Computed values

Task: estimate the r²SCAN result for orthorhombic LaMgPdGa2 (Imm2).
Answer: formation energy -0.70 eV/atom

Task: estimate the r2SCAN+U+rVV10 shifted to the HSE06 gap result for CrO(OH) (R3m).
Answer: refractive index at long wavelengths 1.97, electronic permittivity 3.88, refractive index at 589 nm 2.01, birefringence at long wavelengths 0.053, birefringence at 589 nm 0.061 and Abbe number 37
When CrO(OH) (R-3m) is measured, the refractive index is 1.975 (at 589 nm, least principal value).

Task: estimate the r²SCAN result for trigonal Ba6RhPdIn (P312).
Answer: electrons per atom (filled shells, Ba 5p) 6.0, band centre from the Fermi level (filled shells, Ba 5p) -14.30 eV, electrons per atom (filled shells, Rh 4d) 9.1, band centre from the Fermi level (filled shells, Rh 4d) -1.81 eV, electrons per atom (filled shells, Pd 4d) 9.7 and band centre from the Fermi level (filled shells, Pd 4d) -2.93 eV

Q: What does r2SCAN+rVV10 give for C28H20Br2HgN8O2 (P-1)?
A: The electrons per atom (filled shells, N 2p) is 3.5, the band centre from the valence band top (filled shells, N 2p) is -4.88 eV, the electrons per atom (filled shells, H 1s) is 0.7, the band centre from the valence band top (filled shells, H 1s) is -6.27 eV, the electrons per atom (filled shells, Br 4p) is 5.6 and the band centre from the valence band top (filled shells, Br 4p) is -1.87 eV.